Calculations on a C atom (bonded to 3 H and N; one of 4 alike) of intact adsorbed SiMe2(NMe2)2 on clean (0001) surface of ruthenium (at a coverage of 0.99/nm²) with r2SCAN ΔSCF on r2SCAN+rVV10 geometries (remark: not checked against measurements) yield a core-level C 1s binding-energy shift (relative to C bonded to 3 H and N in gaseous SiMe2(NMe2)2, after adding the adsorbate-free surface's work function) of -0.21 eV.
With LAK on r2SCAN geometries, we obtain for an O atom (bonded to 3 Ga; 2.87 Å from the defect) at interstitial H (charge -1; as a hydroxyl; nearest metals Ga at 2.4 Å, Ga at 2.5 Å, Ga at 2.7 Å, Ga at 2.7 Å and Ga at 2.8 Å) in a-Ga2O3 (remark: such values missed their lab check; a learned potential made the glass; metals trap two of the electrons) a quadrupole coupling C_Q of ¹⁷O of 3.73 MHz.
With r²SCAN, we obtain for GaP (F-43m) with Mg on 6.25% of the Ga sites (1.5×10²¹ cm⁻³) (periodic array of neutral dopants, at the undoped r2SCAN lattice, no spin-orbit coupling) (remark: the same calculation in HSE06 missed its lab check) an optical effective mass (undoped host with as many holes in rigid bands) of 0.483 m_e and a unscreened plasma energy (undoped host with as many holes in rigid bands) of 2.10 eV.
With r2SCAN+rVV10, we obtain for an N atom (bonded to 3 H, and to Al of the surface; donating 3 H bonds to F) of intact adsorbed NH3 on (0001)-oriented AlN with three-quarters of a monolayer of fluorine atoms, referenced to the topmost aluminum layer (at a coverage of 1.00/nm²) (remark: the slab has an unscreened polarization field; a bond of the surface opens) a shortest bond length N-H of 1.02 Å, a longest bond length N-H of 1.03 Å, a bond length N-Al (to the surface) of 1.95 Å, a shortest hydrogen-bond length from H to its acceptor (donated to F) of 1.94 Å and a height above the adsorbate-free surface's top heavy atom of 0.2 Å.
With ωB97X-D3(BJ), we obtain for the gas-phase proton-transfer reaction Si(CH3)2(OCH3)2 + CH3OH → Si(CH3)(OCH3)3 + CH4 an activation entropy at 298 K and 1 bar (from separated reactants, singlet path) of -184.2 J/(mol K) and a zero-point contribution to the activation enthalpy (from separated reactants, singlet path) of -1.8 kJ/mol.
Calculations on the gas-phase protolysis TaH3Cp2 + HI → TaH2Cp2I + H2 with ωB97X-D3(BJ) yield a Ta-I distance (new bond in the first product) of 2.84 Å, a Ta-I Mayer bond order (new bond in the first product) of 0.88, a Hirshfeld charge on the Ta in the first product of 0.31 e, a H-H distance (new bond in the second product) of 0.76 Å and a H-H Mayer bond order (new bond in the second product) of 1.00.
Calculations on an Ir interstitial defect (Ir_i) in β-Si3N4 (P63/m, No. 176) (charge +2, spin 1/2, about Ci symmetry, nucleus: Si with 4 N at 1.70 to 1.78 Å, 2.84 Å from the atom with the most spin, mean of 2 alike) with PBEsol on HSE06 geometries yield a net spin on the atom (in its Voronoi cell) of 0.001 electrons.
With PBEsol, we obtain for anatase TiO2 co-doped with 1 B on Ti and 1 F on O sites per 16 formula units (relaxed to zero stress, lowest-energy configuration sampled, SG P1, axes as in ideal anatase, a ≤ b) (remark: the same calculation in r2SCAN+rVV10 missed its lab check; the cell is polar, so this may be a frozen ferroelectric's response) a soft-mode frequency along a of 251 cm-1, a soft-mode frequency along b of 240 cm-1, a soft-mode frequency along c of 304 cm-1, a soft-mode share of the ionic permittivity along a of 0.18, a soft-mode share of the ionic permittivity along b of 0.16 and a soft-mode share of the ionic permittivity along c of 0.11.
Calculations on the recoil ejection of O from the surface of fluorinated rutile GeO2(110), with 5.6 terminal F and 5.6 bridging F per nm² (kick along the outward normal to the O atom, which has 3 O-Ge bonds to the surface and lies 1.85 Å below the highest atom, 1.07 nm² cell at 0 K) with HSE06 on r2SCAN geometries (remark: not checked against measurements) yield a frozen-atom removal energy (to take neutral O far away with every atom frozen) of 7.64 eV.
With rev-vdW-DF2, we obtain for Al(CH3)3 adsorbed on Mo(321) precovered with 1.8 acac per nm² (1.67 nm² cell, acac: acetylacetonate) (remark: this method missed its lab check on clean surfaces; an adsorbed state may be short-lived; it may split as it lands; the layer has a lower arrangement that the search missed) an adsorption energy (negative if bound) of -2.11 eV.
Calculations on a tetragonal P4mm PbZr0.5Ti0.5O3(001) ferroelectric capacitor with Cu(001) electrodes under short-circuit boundary conditions (16 cation planes thick, ending in (Zr,Ti)O2 below and PbO above, ordered alloy, fcc Cu strained to fit the film, single domain, polarized away from the top interface, planes counted from the interface that the polarization points away from) with r2SCAN+rVV10 (remark: not checked against measurements; an interface reacted) yield a mean cation Bader charge in cation plane 13 of 1.40 e, a mean cation Bader charge in cation plane 14 of 2.46 e, a mean cation Bader charge in cation plane 15 of 1.39 e and a mean cation Bader charge in cation plane 16 of 2.27 e.
Calculations on CH3CH2OH(ad) → CH2CH2OH(ad) + H(ad) on EtCp/Ir(111) (EtCp precoverage 1.9 × 10¹⁴ cm⁻²) (periodic surface cell of 1.61 square nanometres) with rev-vdW-DF2 yield a C-H distance in the transition state (breaking bond) of 1.44 Å, a magnitude of the transition state's imaginary frequency (rigid slab) of 807 cm-1, a net Bader charge on the adsorbate in the transition state of 0.02 e and a zero-point correction to the forward barrier of -0.11 eV.
With ωB97M-V/SMD//B3LYP-D4, we obtain for the Si-O bond cleavage of cluster Si(CH2OH)(OH)2-OSiH3 (modelling a low-k film or a silane monolayer) by aqueous HF (1 M etchant, 3 more waters treated explicitly, associative channel) (remark: this method missed its lab check; the change with temperature is unreliable) a Gibbs energy barrier at 80 °C (largest rise from the reactants or any minimum reached first) of 63.3 kJ/mol and a log10 of the Eyring rate per bond in s⁻¹ (80 °C, 1 mol/L of etchant) of 3.5.
With rev-vdW-DF2, we obtain for adsorbed SiCl4 on Si-terminated NbSi2(10-12) carrying 6.5 pre-adsorbed Br per nm² (periodic surface cell of 1.53 square nanometres) (remark: the surface itself rearranges) a longest Cl-Si bond length within the adsorbate of 2.04 Å.
Calculations on an O atom (neighbours Ga at 1.85 Å (which has 4 O), Ga at 1.87 Å (4 O), Ga at 2.20 Å (5 O), Zn at 2.28 Å (6 O)) in amorphous Ga-Zn oxide (Ga:Zn = 2:1) (defect-free, quenched sample 1, 1 eV broadening, energy scale calibrated to ZnO's measured peak) with r2SCAN with a full core hole (remark: such values missed their lab check; a learned potential made the glass) yield an onset of the O K-edge absorption (where the cross-section reaches 0.25 Mb) of 532.68 eV, a centroid of the O K-edge absorption (over 528 to 548 eV) of 538.65 eV and a peak energy of the O K-edge absorption (the only peak) of 534.8 eV.
With r²SCAN, we obtain for a suspended (10-10)-oriented film, 1.17 nm in thickness, of Pd2Al3 (P-3m1, No. 164) (10 atomic planes, top and bottom surfaces terminated by aluminum) a density of states at the Fermi level of 0.221 states/(eV atom).
With binary-encounter-Bethe (BEB) theory on Hartree-Fock orbitals with an ωB97M-V threshold, we obtain for gaseous AsPhCl2 (name: dichloro(phenyl)arsine) (remark: this method missed its lab check) a peak total electron-impact ionization cross section of 21.5 Å².
Calculations on a substitutional carbon defect (C_Si) near the SiO2-on-SiC interface (4H polytype, (11-20) plane) (mixed C/O coordination (1 C, 3 O), 2.0 Å inside a-SiO2 from interface 2) with HSE06 (remark: one site in one model; its depth differs with its charge) yield a net spin moment (charge state -1) of 1 μB, a length of the C atom's shortest bond, to O (charge state -1) of 1.346 Å, an intrinsic atomic orbital (IAO) charge of the C atom (charge state -1) of 0.34 e and a largest Hirshfeld spin of one atom, on C (charge state -1) of 0.49 μB.
Calculations on an ordinary near-interfacial Si–Si bond in a SiO2-on-Si0.5Ge0.5(001) stack (Si0.5Ge0.5 strained to a_∥ = a_Si) (1.6 Å into the Si0.5Ge0.5 from interface 1, total charge 0, reaction: Si-Si + HCl → Si-Cl + H-Si) with RPBE (remark: one path at one site in one model; more than one step, with one saddle converged; not checked against measurements) yield an energy of the transition state relative to the neutral site alone and HCl in the gas of 2.60 eV.
Calculations on an ordered monolayer of the carboxylic acid C3H6O2 (R-COOH → RCOO* + ½ H2, R = ethyl) on (111) face of bare aluminum (packing density 4.84 molecules/nm², 1 per supercell) with optB88-vdW on rev-vdW-DF2 geometries (remark: this kind of calculation missed its lab check; such changes were mostly too negative; noisy by about 0.05 eV; a thicker slab binds a little more weakly) yield a change in work function on coating of -1.69 eV.
Calculations on the reaction O-H* + O-Zr(C5H5)(NMe2)2* → (O)2Zr(C5H5)(NMe2)* + HNMe2 (later ligand exchange; following O-H* + ZrCp(NMe2)3 → O-Zr(C5H5)(NMe2)2* + HNMe2; the grafted Zr is bonded to one O of the surface) on Si(100)-2×1 surface with one OH and one H per dimer and all OH groups aligned on one side of the row (computational cell spanning 1.18 nm^2) with HSE06-D3(BJ)//r2SCAN+rVV10 (remark: r2SCAN+rVV10 missed its lab check on barriers; may be largely strain) yield an activation barrier of 0.33 eV, a reverse barrier (from the adsorbed products) of 0.85 eV and an overall barrier (largest rise from any state to a later one, desorption included) of 0.53 eV.
With HSE06 ΔSCF on r2SCAN+rVV10 geometries, we obtain for an S atom (bonded to 2 H, and to Ti of the surface; donating 2 H bonds to O) of intact adsorbed H2S on bare anatase-phase TiO2 (101) substrate (at a coverage of 0.86/nm²) (remark: its lab check passed, but had no case like this) a core-level S 2p3/2 binding energy (from the vacuum level of the adsorbate-free surface, calibrated to one measured line) of 169.37 eV.
With LAK on r2SCAN geometries, we obtain for an O atom (bonded to 2 Ga and 1 Zn at 1.80 to 1.96 Å) in amorphous Ga-Zn-O with Ga:Zn = 1:1 (undefected host, quenched structure no. 5) (remark: such values missed their lab check; a learned potential made the glass) a quadrupole coupling C_Q of ¹⁷O of 4.56 MHz.
With HISS, we obtain for O-site C (C_O) in alpha-Al2O3 (overall spin moment 1 μB when the defect charge is +1, 2 μB when it is 0) (remark: one charge is never the lowest (negative U); this method missed its lab check) a transition level above valence band (+1/0) of 3.35 eV and a transition level below conduction band (+1/0) of 6.10 eV.